formula & space group & system & functional & remark & result \\
\hline
SrCu$_2$GeAs & I4mm & - & PBEsol & - & ρ$_{ph}$(300 K) along the most conductive axis 16.39 μΩ-cm; resistivity anisotropy ρ$_{max}$/ρ$_{min}$ 1.17; ρ$_{ph}$(77 K) from Ziman's resistivity formula 3.25 μΩ-cm; temperature coefficient of resistivity (TCR) due to electron-phonon scattering at 300 K 0.35 % per K; τ$_{Drude}$(300 K) 13.9 fs; DFT-PBEsol intraband plasma frequency 4.51 eV \\
2H-LiNbS$_2$ & P6$_3$/mmc & - & r2SCAN+D3 & - & formation energy from the elements -1.54 eV per atom \\
ThCd$_3$ & P6$_3$/mmc & - & r²SCAN & - & mass per unit volume 9.51 g/cm3; formation energy ΔE$_{cp}$ relative to the most competing phases 3 meV atom⁻¹; cohesive energy 2.47 eV per atom; Fermi-level density of states 0.46 per eV per atom \\
KLaSe$_2$ & R-3m & - & HSE06 & - & computed E$_{gap}$ 2.99 eV \\
HfGa$_5$Al$_2$B$_4$ & P-3m1 & wavelength: 532, thickness: 10 & PBEsol & - & chroma in the L*a*b* color space 2; flat-surface solar absorptance 17 %; luminous transmittance T$_{lum}$ at a film thickness of 10 nm 11 %; hyperbolic window width ΔE 0.00 eV \\
Rb$_2$Ge$_2$O$_5$ & C2/c & - & the Bethe-Salpeter equation (on r2SCAN's bands, from G0W0's gap) & - & computed lowest dipole-allowed excitonic transition energy (using the G_0W_0 gap) 5.50 eV \\
CsCd$_4$As$_3$ & P-43m & - & r²SCAN & - & total magnetic moment per atom 0.00 μB/atom \\
PdCdSb & F-43m & - & r2SCAN, for the best-conducting or the mean polarisation & above a zero of ε1 at 1.78 eV that is too damped to count & lowest plasmon energy (best-conducting or mean polarization) 12.28 eV \\
Pd$_3$Be$_2$ & I4/mmm & - & r²SCAN & - & cell volume per atom 11.9 Å^3/atom \\
CuSi$_2$P$_3$ & Cmc2$_1$ & - & r2SCAN+rVV10, averaged at 300 K & - & mean hole effective mass m$_h$* 0.68 m0 \\
AsPSe3 & P3 & gap: HSE06, wavelength: 589, thickness: 50 & r2SCAN with independent particles and HSE06's gap & - & spread of the absorption onset energy E$_{onset}$ between polarisations 0.01 eV; α(589 nm) 23.35 per μm; photovoltaic efficiency limit for an absorber thickness of 50 nm 23.5 %; ε$_∞$ (IPA) 14.30 \\
gallium antimonate & I4$_1$md & - & r2SCAN+rVV10 with independent particles and HSE06's gap, at long wavelengths & - & long-wavelength birefringence in the independent-particle approximation 0.087; static refractive index in the independent-particle approximation 1.94 \\